Calculated properties

Task: estimate the r2SCAN+rVV10 result for monolayer GeSe in the SnS structure (at -2% strain along the armchair axis with the other axis held, in a form with the polar displacement turned along the zigzag axis, on the polar form's lattice) (remark: not checked against measurements; the gap closes away from the polar form, so it's sensitive to the k-mesh).
Answer: total energy with respect to the polar structure 438.31 meV per 4-atom cell

Task: estimate the r2SCAN+rVV10 result for an SnS-type monolayer of GeS (at +4% strain along the armchair axis with the other axis held, in a form with the cell's two metals shifted opposite ways, on the polar form's lattice) (remark: not checked against measurements).
Answer: total energy with respect to the polar structure 255.87 meV per 4-atom cell

Q: What does DFT (LDA) give for monolayer SnSe in the SnS structure (at +4% strain along the zigzag axis with the other axis held, in a form with the polar displacement turned along the zigzag axis, on the polar form's lattice) (remark: not checked against measurements; the polar form is unstable)?
A: The total energy with respect to the polar structure is -14.76 meV per 4-atom cell.

Q: What does DFT-r2SCAN give for a one-monolayer-thick SnS nanosheet adopting the SnS structure type (at -2% biaxial strain, in a form with the polar displacement turned along the zigzag axis, on the polar form's lattice) (remark: not checked against measurements)?
A: The total energy with respect to the polar structure is 161.22 meV per 4-atom cell.

Task: estimate the DFT-r2SCAN result for monolayer SnTe in the SnS structure (at +4% strain along the armchair axis with the other axis held, in a form with no polar shift, on the polar form's lattice) (remark: not checked against measurements).
Answer: total energy with respect to the polar structure 123.53 meV per 4-atom cell